First-principles data

Calculations on P_Ga in GaAs (most favourable atomic arrangement for each defect charge) with DFT-HSE06 yield a transition level above the valence band top at a hydrostatic volume change of -1.5% (+2/+1) of 0.718 eV, a transition level above the valence band top at a hydrostatic volume change of +1.5% (+2/+1) of 0.691 eV, a transition level above the valence band top at -2% biaxial strain in the (001) plane in the most favourable orientation (+2/+1) of 0.636 eV, a transition level above the valence band top at +2% biaxial strain in the (001) plane in the most favourable orientation (+2/+1) of 0.539 eV, a transition level above the valence band top at -1% strain under uniaxial stress along [110] in the most favourable orientation (+2/+1) of 0.642 eV and a transition level above the valence band top at +1% strain under uniaxial stress along [110] in the most favourable orientation (+2/+1) of 0.654 eV. Calculations on interstitial F in zinc-blende SiGe in F-43m (an ordered alloy, in its lowest form at each charge) with DFT-HSE06 (remark: the same atoms are lower as another defect; not checked against measurements) yield a transition level above the valence band top at a hydrostatic volume change of -1.5% (+1/-1) of 0.353 eV, a transition level above the valence band top at a hydrostatic volume change of +1.5% (+1/-1) of 0.433 eV, a transition level above the valence band top at -2% biaxial strain in the (001) plane in the most favourable orientation (+1/-1) of 0.231 eV, a transition level above the valence band top at +2% biaxial strain in the (001) plane in the most favourable orientation (+1/-1) of 0.292 eV, a transition level above the valence band top at -1% strain under uniaxial stress along [110] in the most favourable orientation (+1/-1) of 0.323 eV and a transition level above the valence band top at +1% strain under uniaxial stress along [110] in the most favourable orientation (+1/-1) of 0.387 eV.